When the point defect B$_{i}$ in 4H-silicon carbide (net magnetization 0 μB (q = +3), 1 μB (q = +2), metastable geometry for q = +3) is calculated with r²SCAN (remark: such values missed their lab check), the relaxation energy (charge +3, from the geometry of charge +2) is 0.52 eV, the Huang Rhys factor (charge +3, from the geometry of charge +2) is 6.6, the effective phonon energy (charge +3, along the +3/+2 configuration coordinate) is 73 meV, the relaxation energy (charge +2, from the geometry of charge +3) is 0.48 eV, the Huang Rhys factor (charge +2, from the geometry of charge +3) is 6.2 and the effective phonon energy (charge +2, along the +3/+2 configuration coordinate) is 71 meV.
When the point defect Nb$_{Si}$ in silicon (M$_{tot}$ = 1 μ_B at q = 0, M$_{tot}$ = 2 μ_B at q = -1) is calculated with HSE (remark: such values missed their lab check), the relaxation energy (charge 0, from the geometry of charge -1) is 0.03 eV, the Huang Rhys factor (charge 0, from the geometry of charge -1) is 1.3, the effective phonon energy (charge 0, along the 0/-1 configuration coordinate) is 26 meV, the relaxation energy (charge -1, from the geometry of charge 0) is 0.03 eV, the Huang Rhys factor (charge -1, from the geometry of charge 0) is 1.3 and the effective phonon energy (charge -1, along the 0/-1 configuration coordinate) is 26 meV.
When the point defect O$_{N}$ in beta-silicon nitride (P6$_3$/m) (N site in a shell of 3 Si, mean radius 1.74 Å, charge states -2 and -3 with net moments of 1 μB and 0 μB respectively, the -2 state being metastable) is calculated with HISS (remark: it has rearranged away from the named sites; one charge is never the lowest (negative U); such values missed their lab check), the relaxation energy (charge -2, from the geometry of charge -3) is 1.02 eV, the Huang Rhys factor (charge -2, from the geometry of charge -3) is 16, the effective phonon energy (charge -2, along the -2/-3 configuration coordinate) is 55 meV, the relaxation energy (charge -3, from the geometry of charge -2) is 1.03 eV, the Huang Rhys factor (charge -3, from the geometry of charge -2) is 16 and the effective phonon energy (charge -3, along the -2/-3 configuration coordinate) is 59 meV.
When the point defect Ni$_{Hf}$ in monoclinic hafnium oxide (M$_{tot}$ = 2 μ_B at q = +2, M$_{tot}$ = 1 μ_B at q = +1) is calculated with r²SCAN (remark: the same atoms are lower as another defect; one charge would lose its carrier to a band; from an extrapolated curve; such values missed their lab check), the relaxation energy (charge +2, from the geometry of charge +1) is 0.51 eV and the Huang Rhys factor (charge +2, from the geometry of charge +1) is 14.
When N on O's site next to a vacancy of O in InGaZnO4 (P2/m) (with its cations ordered, on the O site with 2 Ga + 2 Zn neighbours at a mean 1.99 Å and the O site with 2 Ga + 2 Zn neighbours at a mean 2.03 Å, net spin 1 μB at charge 0 and 0 μB at charge -1) is calculated with HSE (remark: one charge is never the lowest (negative U); such values missed their lab check), the relaxation energy (charge 0, from the geometry of charge -1) is 1.10 eV, the Huang Rhys factor (charge 0, from the geometry of charge -1) is 49, the effective phonon energy (charge 0, along the 0/-1 configuration coordinate) is 19 meV, the relaxation energy (charge -1, from the geometry of charge 0) is 0.91 eV, the Huang Rhys factor (charge -1, from the geometry of charge 0) is 34 and the effective phonon energy (charge -1, along the 0/-1 configuration coordinate) is 21 meV.
When the point defect Y$_{Si}$ in alpha-quartz silica (P3$_2$21) (M$_{tot}$ = 2 μ_B at q = +1, M$_{tot}$ = 1 μ_B at q = 0) is calculated with HSE (remark: it has rearranged away from the named sites; the same atoms are lower as another defect; such values missed their lab check), the relaxation energy (charge +1, from the geometry of charge 0) is 1.20 eV, the Huang Rhys factor (charge +1, from the geometry of charge 0) is 52, the effective phonon energy (charge +1, along the +1/0 configuration coordinate) is 18 meV, the relaxation energy (charge 0, from the geometry of charge +1) is 1.80 eV, the Huang Rhys factor (charge 0, from the geometry of charge +1) is 73 and the effective phonon energy (charge 0, along the +1/0 configuration coordinate) is 21 meV.
We ran DD-r2SCAN on the point defect Ir$_{Ga}$ in gallium nitride (M$_{tot}$ = 2 μ_B at q = 0, M$_{tot}$ = 3 μ_B at q = -1) (remark: such values missed their lab check) and found that its relaxation energy (charge 0, from the geometry of charge -1) is 0.67 eV, its Huang Rhys factor (charge 0, from the geometry of charge -1) is 22, its effective phonon energy (charge 0, along the 0/-1 configuration coordinate) is 26 meV, its relaxation energy (charge -1, from the geometry of charge 0) is 0.70 eV, its Huang Rhys factor (charge -1, from the geometry of charge 0) is 23 and its effective phonon energy (charge -1, along the 0/-1 configuration coordinate) is 26 meV.